Calculated properties

the aqueous cleavage of the Ge-H bond of Ge(SiH3)2F-H (a cluster model of SiGe) by HF (3 further explicit waters, etchant at 1 mol/L, associative path) was studied in r2SCAN-D4/SMD//B3LYP-D4 (remark: this method missed its lab check; the change with temperature is unreliable; ωB97M-V's barriers for Ge and SiGe are far above those from measured etch rates), where its log10 of the reaction rate per bond in 1/s from the Eyring equation at 80 °C with 1 M etchant equals -3.5.
Ge-Si cleavage by aqueous HO2⁻ (O-O bond preserved) in a GeH2(SiH3)-SiH3 cluster representing SiGe (extra explicit H2O: 3, etchant: 1 mol/L, pathway: direct, no adduct) was studied in r2SCAN-D4/SMD//B3LYP-D4 (remark: this method missed its lab check; the change with temperature is unreliable; rough, as its top isn't a saddle; ωB97M-V's barriers for Ge and SiGe are far above those from measured etch rates), where its log10 of the reaction rate per bond in 1/s from the Eyring equation at 80 °C with 1 M etchant equals -6.8.
Within PBE0-D3(BJ)/SMD//B3LYP-D4, the aqueous cleavage of the B-N bond of B(NH2)(OH)-NHB(NH2)2 (a cluster model of boron nitride) by HF2⁻ (extra explicit waters: 3, etchant: 1 M, mechanism: associative) (remark: this method missed its lab check; the change with temperature is unreliable) is found to have a log10 of the reaction rate per bond in 1/s from the Eyring equation at 80 °C with 1 M etchant of 2.9.
Within r2SCAN-D4/SMD//B3LYP-D4, HF attack on an In(OH)2(H2O)-PH2 cluster representing InP with In–P bond rupture in aqueous medium (no further explicit waters, etchant at 1 mol/L, a path on which the metal first binds the new group) (remark: this method missed its lab check; the change with temperature is unreliable; the metal has fewer neighbors than in many solids, so may react far more easily than its film; the metal may hold too few waters; ωB97M-V's barriers on metals are below measured ones) is found to have a log10 of the reaction rate per bond in 1/s from the Eyring equation at 80 °C with 1 M etchant of -1.0.
H3PO4-facilitated water attack on cluster-modeled SiO2 (SiF3-OSi(OH)3) with Si-O bond rupture in an aqueous medium (extra explicit waters: 3, etchant: 1 M, mechanism: associative) was studied in r2SCAN-D4/SMD//B3LYP-D4 (remark: this method missed its lab check; the change with temperature is unreliable), where its log10 of the reaction rate per bond in 1/s from the Eyring equation at 80 °C with 1 M etchant equals 5.7 and its log10 of the reaction rate per bond in 1/s from the Eyring equation at 160 °C with 1 M etchant equals 4.9.
Within r2SCAN-D4/SMD//B3LYP-D4, HBr attack on a Hf(OH)3-OHf(OH)3 cluster representing HfO2 with Hf–O bond rupture in aqueous medium (pathway with the new ligand coordinating to the metal first, 3 additional explicit waters, preformed etchant complex at 1 mol/L) (remark: this method missed its lab check; the change with temperature is unreliable; the metal has fewer neighbors than in many solids, so may react far more easily than its film; the metal may hold too few waters; ωB97M-V's barriers on metals are below measured ones; forms with a further bridge, which can be much lower, were left out) is found to have a base-10 logarithm of the per-bond Eyring rate in s⁻¹ at 80 °C and a pre-associated etchant concentration of 1 mol L⁻¹ of 5.3.
the Sn-O bond-breaking step in wet etching of a tin-oxo resist by aqueous NH3 (cluster model Sn(CH3)(OH)2-OSn(OH)2CH3) (3 added explicit waters, c(etchant) = 1 mol/L, via initial addition of the new group to the metal) was studied in ωB97M-V/C-PCM//B3LYP-D4 (remark: this method missed its lab check; the change with temperature is unreliable; the metal has fewer neighbors than in many solids, so may react far more easily than its film; the metal may hold too few waters; ωB97M-V's barriers on metals are below measured ones; forms with a further bridge, which can be much lower, were left out), where its log10 of the reaction rate per bond in 1/s from the Eyring equation at 80 °C with 1 M etchant equals 8.3.
Within PBE0-D3(BJ)/SMD//B3LYP-D4, the aqueous cleavage of the Zn-O bond of Zn(OH)(H2O)2-OGa(OH)2(H2O) (a cluster model of an oxide of In, Ga, Zn or Sn, such as IGZO or ITO) by HCl (3 further explicit waters, etchant at 1 mol/L, its parts already together, a path on which the metal first binds the new group) (remark: this method missed its lab check; the change with temperature is unreliable; the metal has fewer neighbors than in many solids, so may react far more easily than its film; the metal may hold too few waters; ωB97M-V's barriers on metals are below measured ones; forms with a further bridge, which can be much lower, were left out) is found to have a base-10 logarithm of the per-bond Eyring rate in s⁻¹ at 80 °C and a pre-associated etchant concentration of 1 mol L⁻¹ of 8.1.